DFT results

Compound & Case & Method & Remark & Result \\
\hline
the aqueous oxidation of the Si-Si bond of SiH(OH)-Si on an edge of a ten-atom cage cut from silicon and capped with H, as on a (100) face (a cluster model of silicon) by HO2⁻ & 3 further explicit waters, etchant at 1 mol/L, multistep oxidation & r2SCAN-D4/SMD//B3LYP-D4 & this method missed its lab check; the change with temperature is unreliable & log10 of the Eyring rate per bond in s⁻¹ (80 °C, 1 mol/L of etchant) 6.9 \\
fluorinated α-phase Al2O3(0001) with 15.3 F per square nanometre & reaction Al* + 3 F* + Si(CH3)3(OCH3)(g) → Al vacancy + AlF2(OCH3)(g) + SiF(CH3)3(g) at a top Al atom (originally bonded to 3 O and 3 F), 1.37 nm² supercell & ωB97M-V//r2SCAN+rVV10 & r2SCAN+rVV10 missed its lab check on which materials etch & overall reaction energy per atom removed 4.62 eV \\